DFT results

crystal; space group; system; functional; electronic DOS in a window of about ±0.4 eV centered on the Fermi energy [states/eV per atom]
Cu; C2/m; Pt_Cu (site 1 of 2), 1 out of 27; BEEF-vdW; 0.273
Sr2Zn4Ga3Ge; C222; neutral Ga vacancy (4-fold site), 30-atom cell; r2SCAN+SOC; 0.331